DFT results

PBE predicts that zinc blende cadmium sulphide in F-43m (+4.5% (001) biaxial strain) has a strain-induced change in total energy of 14.30 meV per atom and a direction-averaged in-plane stress σip (positive for tension) of 1.937 GPa.